Computed values

ScCo2 (Fd-3m, #227) | r2SCAN meta-GGA | m(Sc) -0.43 μB | m(Co) 1.53 μB
TlNp2Br8 (P-1, #2) | r²SCAN+rVV10 | m(Np) 3.40 μB